Crystal	Space group	System	Functional	Computed bandgap [eV]	measured
Co3AgCu2	P3m1, no. 156	-	optB88-vdW	0.00	-
Pt2AuZn3	P4/mmm, no. 123	(110) face, t_film = 4.0 Å	HSE06 hybrid DFT	0.00	-
ZrSnS4	Pmc2_1, no. 26	-	HLE17	0.63	-
zincblende AlP	-	-	B3LYP+SOC	2.97	band gap = 2.41 eV (zincblende, 298 K, indirect)